Computed values

DFT-r2SCAN run on O at the (11-21)[1-100] symmetric tilt grain boundary in hcp Ti, most stable site, one solute atom per 0.74 nm² finished: shortest O-Ti distance from the solute = 2.03 Å, Voronoi polyhedral volume of the O solute atom = 8.9 Å³